{"formula": "the gas-phase dissociative ionization e⁻ + W(CO)4(N2) → W(CO)3(N2) + CO⁺ + 2 e⁻", "xc": "B2GP-PLYP-D3(BJ)//ωB97X-D3(BJ)", "remark": "not checked against measurements", "thermodynamic threshold (T = 0 K) [eV]": 15.99}
{"formula": "e + IrHF → F + IrH+ + 2e (dissociative ionization, gas phase)", "xc": "r2SCAN-D4//ωB97X-D3(BJ)", "remark": "not checked against measurements; a ground state's spin is unsure", "thermodynamic threshold (T = 0 K) [eV]": 12.90}
{"formula": "the gas-phase dissociative ionization e⁻ + Hf(OMe)4(NHMe2) → Hf(OMe)4 + HNMe2⁺ + 2 e⁻", "xc": "ωB97M-V//ωB97X-D3(BJ)", "remark": "not checked against measurements", "thermodynamic threshold (T = 0 K) [eV]": 8.98}
{"formula": "gas-phase dissociative ionization e⁻ + SiH2MeCl → SiH2Cl + CH3⁺ + 2 e⁻", "xc": "r2SCAN-D4//ωB97X-D3(BJ)", "remark": "not checked against measurements", "thermodynamic threshold (T = 0 K) [eV]": 13.72}
{"formula": "gas-phase ion-pair formation e⁻ + InMe(OSiMe3) → InMe⁺ + OSiMe3⁻ + e⁻", "xc": "ωB97M-V//ωB97X-D3(BJ)", "remark": "not checked against measurements", "thermodynamic threshold (T = 0 K) [eV]": 7.15}
{"formula": "F⁻ production by DEA to gas-phase CrF2 with CrF as the neutral fragment", "xc": "PBE0-D3(BJ)//ωB97X-D3(BJ)", "remark": "not checked against measurements", "thermodynamic threshold (T = 0 K) [eV]": 1.75}
{"formula": "gas-phase dissociative ionization e⁻ + AlH(NMe2)2 → Al(NMe2)2 + H⁺ + 2 e⁻", "xc": "CCSD(T)//ωB97X-D3(BJ)", "remark": "not checked against measurements", "thermodynamic threshold (T = 0 K) [eV]": 17.31}
{"formula": "SeH⁻ + SiH3 channel of dissociative attachment to SeH(SiH3) in the gas phase", "xc": "CCSD(T)//ωB97X-D3(BJ)", "remark": "not checked against measurements", "thermodynamic threshold (T = 0 K) [eV]": 1.06}